First-principles data

RhPt2CuAl8 in P422, Ag substituting for Pt (Ag_Pt) (next to 8 Al and 2 Cu), 1 out of 4 | DFT-PBEsol | density of states within about 0.4 eV of the Fermi energy: 0.417 states/eV per atom
La2Au4CuGa3 in P-4m2, Pd substituting for Au (site 3 of 3), 25% Pd | v2-sregTM | density of states within about 0.4 eV of the Fermi energy: 0.587 states/eV per atom
Hf2Zr2S3Se5 in P1, neutral Zr-on-Hf antisite (next to 6 Se), 24-atom cell, from the pure elements | DFT-r2SCAN (remark: doubtful: it includes the strain energy of another functional's geometry) | E_f: -0.02 eV
BaSr2RuO5 in Imm2 | PBEsol+DMFT | calculated energy gap: 0.00 eV
Ti3Co2Au3 in P-62m, Cu substituting for Au, 1 in 9 | DFT-r2SCAN | density of states within about 0.4 eV of the Fermi energy: 0.645 states/eV per atom
MgCdZn6O8 in P3m1 | DFT-r2SCAN | lattice parameter along the a axis: 6.574 angstrom | lattice constant c: 5.260 angstrom
Pb4SnSe2Te3 in Cm, neutral Pb on the Se site (Pb_Se) (next to 4 Pb and 2 Sn), 30-atom host supercell | DFT-HSE06 | calculated gap between the highest occupied and lowest unoccupied levels: 0.000 eV
SrSnGeO5 in C2/c | RS-DDH+SOC | calculated largest energy gap near the Fermi level: 5.433 eV | calculated gap between the highest occupied and lowest unoccupied levels: 5.433 eV
Na3TeF in Pm-3m | DFT (LDA) | Voigt–Reuss–Hill shear modulus: 24.89 GPa | isotropic Young's modulus in the Voigt–Reuss–Hill (VRH) scheme: 61.16 GPa | stiffness matrix element C11: 73.00 GPa | stiffness matrix element C12: 19.86 GPa | stiffness matrix element C44: 23.83 GPa | Hill-averaged Poisson ratio: 0.229
Cs2MgZnAg2S4 in C222 | SCAN (remark: doubtful: it includes the strain energy of another functional's geometry) | enthalpy of formation: -1.08 eV atom⁻¹
RhPtGe in F-43m, (110) surface, 6.1 Å film | DFT (LDA) | density of states within about 0.2 eV of the Fermi energy: 0.872 states/eV per atom
(100)-oriented La2SnSe5 surface in Pbam, 8.1 Å thick layer | r2SCAN+SOC (remark: doubtful: it includes the strain energy of another functional's geometry) | surface formation energy: 0.33 J m-2
Na2CdMnCl6 in R3, neutral vacant Na site (Va_Na) (site 1 of 2), 30-atom host supercell, chemical potentials taken from the elemental phases | DFT-r2SCAN | E_f: 4.34 eV
(110)-oriented Ga8Sn surface in I4/mmm, 18.4 Å thick layer | DFT-r2SCAN (remark: doubtful) | density of states within about 0.2 eV of the Fermi energy: 0.375 states/eV per atom
W2AlGaSe8 in Cm | DFT-r2SCAN | Θ_D (elastic): 259.1 K
SnGe9Si2 in P-4m2, Sb substituting for Sn (Sb_Sn), 1 out of 4 | DFT-PBEsol (remark: doubtful) | ΔE_sub: 0.44 eV
Rb2MnHgCl6 in R-3, neutral vacant Rb site (Va_Rb), 30-atom host supercell | DFT (LDA) (remark: not the ground state) | total magnetic moment per cell: 14 μ_B | highest spin magnetic moment among all atomic sites: 4.517 μ_B
rock-salt InSe in Fm-3m, Ru substituting for In, 1 in 16 | DFT-r2SCAN | lattice parameter along the a axis: 5.827 angstrom | average nearest-neighbor distance at the 6-coordinate dopant site: 2.563 angstrom | change in cell volume per atom: -1.927 %
(010)-oriented Y2ScAlO6 surface in P21/c, 5.5 Å thick layer | DFT-r2SCAN | E_vac − E_CBM: 2.27 eV
CrNi5 in P-62m, Al substituting for Ni (Al_Ni) (next to 3 Cr and 9 Ni), 1 out of 30 | DFT-PBEsol | density of states within about 0.4 eV of the Fermi energy: 1.490 states/eV per atom | total magnetic moment per cell: 0.001 μ_B | highest spin magnetic moment among all atomic sites: 0.000 μ_B
AgSb3Te4 in I4/mmm | HISS | calculated energy gap: 0.00 eV
(100)-oriented SrAs surface in Immm, 13.7 Å thick layer | DFT-r2SCAN | surface formation energy: 0.70 J m-2
Mg3Tl4Al2 in C2/m | r2SCAN+rVV10 | enthalpy of formation: 0.14 eV atom⁻¹
IrCuAl2 in Cmme, Cd substituting for Ir (Cd_Ir), 1 out of 8 | DFT-r2SCAN | lattice parameter along the a axis: 5.167 angstrom | b lattice parameter: 8.007 angstrom | lattice constant c: 5.264 angstrom | average nearest-neighbor distance at the 14-coordinate dopant site: 2.849 angstrom | change in cell volume per atom: 2.411 %
β-NaFeO2-type MgSiN2, Au substituting for Si (Au_Si), 6.25% Au substitution | r2SCAN+D3(BJ) | calculated largest energy gap near the Fermi level: 2.688 eV | calculated gap between the highest occupied and lowest unoccupied levels: 0.777 eV [experiment: undoped MgSiN2 (Pna21): band gap 5.6 eV (X-ray emission and absorption)]
(110)-oriented VCo8 surface in I4/mmm, 10.4 Å thick layer | DFT-PBEsol (remark: doubtful) | total magnetic moment per atom: 1.16 μB/atom
SrPd2SnAs in P4/nmm, neutral vacant As site (Va_As), 30-atom host supercell | DFT-r2SCAN | density of states within about 0.4 eV of the Fermi energy: 0.455 states/eV per atom
Zr5ZnSb3 in P63/mcm | DFT-r2SCAN | lattice parameter along the a axis: 8.630 angstrom | lattice constant c: 5.859 angstrom [experiment: a = 8.607, c = 5.836 Å (Mn5Si3 type, Zn-filled)]
Nb2Ni2GeSi in P4mm, Ta substituting for Nb (Ta_Nb) (next to 4 Ge, 4 Nb, 4 Ni and 1 Si), 1 out of 8 | BEEF-vdW | ΔE_sub: 0.25 eV
(001)-oriented Ba2MgO3 surface in C2/c, 18.7 Å thick layer | DFT-HSE06 | E_vac − E_CBM: 1.09 eV
Ti2Ta5 in I4/mmm | SevenNet-l3i5 (machine-learned potential) | enthalpy of formation: 0.02 eV atom⁻¹
NaAg2AsO4 in I-42m | DFT (LDA) (remark: doubtful: it includes the strain energy of another functional's geometry) | enthalpy of formation: -1.01 eV atom⁻¹